Computed values

PbBiFeTiO6 [Imm2], +3% biaxial strain in the (001) plane | mBJ | total magnetic moment per atom 0.50 μB/atom
rutile TiO₂ | PBEsol | calculated bandgap 1.83 eV [observed: band gap = 3.0 eV (rutile)]
Al₃Ni₂ [P4/mmm, #123] | vdW-DF-cx | density of states N(E) averaged over approximately E_F ± 0.2 eV 0.418 states/eV per atom
NaCuBr₂ [P4/mmm, #123] | PBE (remark: without LO-TO splitting) | highest Γ-point phonon frequency 202 cm^-1
In₅N₂As₃ [C2, #5] | r²SCAN | formation energy from the elements -0.18 eV atom⁻¹
RuNiGe4 [R-3m] | PET-OMat-S (machine-learned potential) | B_0 120 GPa
WMo₃Te₈ [Imm2, #44] | rev-vdW-DF2 | cell volume per atom 25.4 Å3/atom
ScSbSe2Te [R3m] | PBE+D3(BJ) | mass per unit volume 5.649 g/cm^3 | average nearest-neighbor distance 2.760 Å | a 4.010 Å | lattice parameter c 28.64 Å | mean distance between the scandium site and the 6 closest atoms 2.816 Å